{"compound": "aqueous oxidation of the Si-Si bond of SiH(OSiH3)(SiH3)-SiH3 (a cluster model of silicon's native oxide) by H2SO5", "system": "stepwise oxidation mechanism, with 3 additional explicit waters, etchant as a preformed complex at 1 M", "method": "ωB97M-V/SMD//B3LYP-D4", "remark": "this method missed its lab check; the change with temperature is unreliable", "free energy of activation ΔG_act (80 °C, max. rise from reactants or any prior minimum) [kJ mol⁻¹]": 119.3, "per-bond log10 TST rate (rate in s⁻¹) for 1 M preassociated etchant at T = 80 °C": -4.8, "free energy of activation ΔG_act (130 °C, max. rise from reactants or any prior minimum) [kJ mol⁻¹]": 128.8, "per-bond log10 TST rate (rate in s⁻¹) for 1 M preassociated etchant at T = 130 °C": -3.8}
{"compound": "IrCl3* dissociation to IrCl2* + Cl* on Si/Ir(111) with 7.8 Si atoms/nm²", "system": "1.03 nm² surface supercell", "method": "harmonic transition-state theory on rev-vdW-DF2", "remark": "this method missed its lab check on clean surfaces' barriers; the surface itself rearranges; a pose with a barely broken bond is lower; an adsorbed state may be short-lived; it may split as it lands; may be too fast, as any rise to the separated fragments isn't counted", "log₁₀ of the forward rate constant k_f (s⁻¹) at 200 °C": 11.3, "log₁₀ of the forward rate constant k_f (s⁻¹) at 300 °C": 11.6, "log₁₀ of the forward rate constant k_f (s⁻¹) at 400 °C": 11.8}
{"compound": "W_2/H:Si(100)-(2×1), each dimer atom singly H-capped", "system": "putative global minimum, including any reaction with the surface", "method": "rev-vdW-DF2", "remark": "the same calculation in r2SCAN+rVV10 missed its lab check; an atom lies within the surface; includes the cost of raising sunken adatoms to the surface; it reacts with the surface, and a lower structure may well be missing", "binding energy per atom relative to isolated adatoms (positive = bound) [eV]": 0.56}
{"compound": "bare Al(111)", "system": "band of the rock of CH3 bonded to N (the 2nd highest in wavenumber of 3 such; 4 modes per cell) at the reacting site after the step Hf(NMe2)4 → Hf(NMe2)3* + NMe2*, 1.1 nm² cell", "method": "r2SCAN+rVV10", "remark": "not checked against measurements; the product may have lower forms", "infrared intensity I_⊥ (per cell, field perpendicular to the surface plane) [km/mol]": 6.2}
{"compound": "4H-carborundum", "system": "tantalum incorporated on the silicon sublattice (Ta(Si)), 4H polytype, charge 0, spin 1/2, on the quasi-cubic site of Si, about C1 symmetry, nucleus: Si with 4 C at 1.85 to 1.89 Å, 3.15 Å from the atom with the most spin, mean of 2 alike", "method": "r2SCAN on HSE06 geometries", "remark": "not fully relaxed; the isotropic part lacks core polarization", "isotropic part of the ²⁹Si hyperfine tensor [MHz]": -61.5, "²⁹Si dipolar hyperfine coupling T (A∥ = a_iso + 2T) [MHz]": -2.77}
{"compound": "InN", "space_group": "P63mc", "system": "cleavage on the (10-10) plane, wurtzite structure, cut between atomic planes 2.05 Å apart, with In and N outermost on both sides", "method": "r2SCAN", "broken-bond density [per nm²]": 9.9, "longitudinal elastic constant normal to the plane [GPa]": 223}
{"compound": "hydroxylated rutile SnO2(110), with 4.7 terminal OH and 4.7 bridging OH per nm²", "system": "etch step *Sn + *OH + HF(g) + HF(g) → *Sn-F + HF(g) + H2O(g) (HF turning OH into H2O, with a second HF as the proton's relay), 1.29 nm² cell", "method": "rev-vdW-DF2//r2SCAN+rVV10", "remark": "not checked against measurements; sensitive to the slab's thickness", "simultaneous adsorption energy of both reactant molecules (below zero when bound) [eV]": -1.14, "E(separated products) − E(separated reactants) [eV]": -0.18, "reaction energy from separated reactants to adsorbed products [eV]": -1.29, "ΔE_des for removal of both gas-phase products [eV]": 1.11}
{"compound": "molybdenum (Mo)", "space_group": "No. 229", "system": "(100) cleavage with Mg replacing Mo atoms at the fracture plane, Mg at the cleaved surface after relaxation, Mg areal density 2.52 nm⁻², i.e. 1 per 4 in-plane primitive cells, uncharged cell, interlayer spacing 1.58 Å at the cut", "method": "r2SCAN", "remark": "r2SCAN probably overstates the clean faces' magnetism", "q_Bader(Mg) [e]": 1.26, "nearest Mg–Mo separation [angstrom]": 2.912, "height of magnesium relative to the outermost substrate atom [angstrom]": 0.51}
{"compound": "corundum (aluminum(III) oxide)", "system": "chromium incorporated on the aluminum sublattice (Cr(Al)), charge +2, spin 1/2, about C1 symmetry, nucleus: Al with 6 O at 1.82 to 2.05 Å, 2.84 Å from the atom with the most spin", "method": "HSE06", "remark": "the sign means little, as η is near 1", "quadrupole coupling constant C_Q(²⁷Al) [MHz]": 2.79, "EFG asymmetry parameter η": 0.98}
{"compound": "β-Si3N4(0001) with surface densities of 6.0 NH2/nm² and 6.0 NH/nm²", "system": "etch step (*N)2(*NH)SiF + HF(g) + NH3(g) → (*N)2SiF2···*NH2 + NH3(g) (HF adding across the Si-N back bond (to *NH), with NH3 as the proton's relay), surface unit cell of 1.50 nm²", "method": "ωB97M-V//r2SCAN+rVV10", "remark": "not checked against measurements", "joint adsorption energy of both molecules prior to reaction, with negative values for bound states [eV]": -1.13, "E_rxn, isolated reactants to isolated products [eV]": 0.22, "reaction energy from the separated reactants to the adsorbed products, before desorption [eV]": -0.21, "ΔE_des of the gaseous product [eV]": 0.43}
{"compound": "non-crystalline InGaZnO4 formed by cooling at 3 kelvin per picosecond", "system": "O atom (bonded to 2 In and 2 Ga; 2.53 Å from the defect) at an O vacancy (charge +2; the missing O was bonded to 2 In and 1 Ga; nearest metals In at 2.0 Å, Ga at 2.1 Å, Ga at 2.5 Å, In at 2.7 Å and Ga at 3.3 Å)", "method": "r2SCAN", "remark": "such values missed their lab check; a learned potential made the glass", "C_Q (e²qQ/h) of ¹⁷O [MHz]": -2.37, "EFG asymmetry parameter η": 0.19}
{"compound": "amorphous ternary oxide containing indium and zinc in a mole ratio of 1 to 3", "system": "O atom (bonded to 1 In and 2 Zn; 2.95 Å from the defect) at an O vacancy holding one H (charge +1; as H on metal; the missing O was bonded to 1 In and 3 Zn; nearest metals Zn at 2.0 Å, Zn at 2.1 Å, In at 2.4 Å, Zn at 2.8 Å and Zn at 3.4 Å)", "method": "r2SCAN", "remark": "not checked against measurements; a learned potential made the glass; without the cell's charged background, about 0.2 eV higher per unit of positive charge; with the core hole its sign may differ", "initial-state contribution to the O 1s binding energy shift from the average over O atoms in the defect-free film [eV]": -0.43, "O 1s binding energy shift without final-state effects, relative to the same atom in the absence of the defect [eV]": 0.30}
{"compound": "α-cristobalite SiO2(101) surface with 4.9 single silanol groups per nm²", "system": "band of the Si-O stretch of OH bonded to Si (mixed with the bend of OH bonded to Si; motion of the slab's own bonds; the lower in wavenumber of 2 such; 2 modes per cell) at the reacting site before the step B-O-H* + Hf(NMe2)4 → B-O-Hf(NMe2)3* + HNMe2 (earlier: BCl3 binds at O-H and loses Cl as HCl, then H2O replaces the grafted group's Cl with OH, releasing HCl (twice)), 1.6 nm² supercell", "method": "rev-vdW-DF2", "remark": "not checked against measurements", "infrared intensity I_⊥ (per cell, field perpendicular to the surface plane) [km/mol]": 150}
{"compound": "β-Ga2O3", "space_group": "C2/m", "system": "Mg on Ga's site next to S on O's site, charge +1, on the Ga site with 6 O at 1.94 to 2.07 Å and the O site with 3 Ga at 1.84 to 1.94 Å, atom: S with 1 O at 1.70 Å, 2 Ga at 2.24 to 2.38 Å and 1 Mg at 2.68 Å, part of the defect", "method": "r2SCAN ΔSCF", "remark": "such values missed their lab check, which had only other elements", "S 2p core-level binding energy shift relative to substitutional S on the O site in charge state 0 [eV]": 2.61, "initial-state S 2p binding-energy shift with respect to the S_O defect with charge 0 [eV]": 2.46, "core-hole screening contribution to the S 2p binding-energy shift with respect to substitutional S_O with charge 0 [eV]": 0.15}
{"compound": "cleavage of the Si–N bond of the silicon nitride cluster model SiF3-NHSiH3 by HF in aqueous solution", "system": "4 additional explicit H₂O, etchant at 1 mol L⁻¹, alternative pathway (associative) rather than the lowest found", "method": "r2SCAN-D4/SMD//B3LYP-D4", "remark": "this method missed its lab check; ωB97M-V's Si-N barriers are far below those from measured etch rates", "free energy of activation ΔG_act (25 °C, max. rise from reactants or any prior minimum) [kJ mol⁻¹]": 41.7}
{"compound": "amorphous In-Ga-Zn oxide (In:Ga:Zn = 3:2:1)", "system": "O atom (bonded to 3 In and 1 Ga; 2.71 Å from the defect) at an O vacancy holding one H (charge +1; as H on metal; the missing O was bonded to 2 In and 1 Ga; nearest metals In at 1.9 Å, In at 2.1 Å, Ga at 2.7 Å, Ga at 3.1 Å and Ga at 3.4 Å)", "method": "HSE06 on r2SCAN geometries", "remark": "such values missed their lab check; a learned potential made the glass; the sign means little, as η is near 1", "C_Q (e²qQ/h) of ¹⁷O [MHz]": -1.19}